Calculated properties

Calculations on HfZrB4 (P6/mmm, No. 191) (superlattice with a 1 + 1 repeat) with TM yield a formation energy of -1.12 eV per atom. Calculations on TaNbCo (P4/mbm) (1 + 1 superlattice) with PET-OMat-S (machine-learned potential) yield a formation energy of -0.20 eV per atom. Calculations on YbPdSb (F-43m, No. 216) with SevenNet-l3i5 (machine-learned potential) yield a formation energy of -0.90 eV per atom. Calculations on LaZrMn4 (F-43m, No. 216) (superlattice with a 1 + 1 repeat) with LDA (remark: doubtful) yield a formation energy of 0.18 eV per atom. Calculations on MoIr2Ga (P4/mmm, No. 123) with GGA-PBEsol yield a formation energy of -0.40 eV per atom. Calculations on Sr2FeRuO6 (Fm-3m, No. 225) with LAK (remark: doubtful: it includes the strain energy of another functional's geometry) yield a formation energy of -2.32 eV per atom. With HSE, we obtain for HfTiFe3As2 (R3m, No. 160) (superlattice with a 1 + 1 repeat) a formation energy of -0.14 eV per atom. Calculations on Sc2AuTl (P4/mmm, No. 123) with GGA-PBEsol yield a formation energy of -0.60 eV per atom. Calculations on NbRu (P4/mmm, No. 123) with HSE (remark: doubtful: it includes the strain energy of another functional's geometry) yield a formation energy of -0.33 eV per atom. Calculations on Hf2Fe2Ir2AlGa (P-4m2, No. 115) (superlattice with a 2 + 2 repeat) with HSE yield a formation energy of -0.66 eV per atom. Calculations on Ru3AsP (P3m1, No. 156) (superlattice with a 1 + 1 repeat) with HSE yield a formation energy of -0.47 eV per atom. With optPBE-vdW, we obtain for Zr4SeS (C2/m, No. 12) (remark: doubtful: it includes the strain energy of another functional's geometry) a formation energy of -1.01 eV per atom.